{"compound": "La5ON4", "space_group": "I4/m", "system": "(100) surface", "method": "DFT (PBEsol)", "E_vac − EF [eV]": 1.8}
{"compound": "Mg8Cd7PbSn16P32(110) surface", "space_group": "#81", "method": "DFT (r2SCAN)", "surface energy per unit area [J/m^2]": 0.7}